CoGa2O6 [Pnnm], ISPIN = 1
functional: optB88-vdW
calculated electronic band gap: 0.00 eV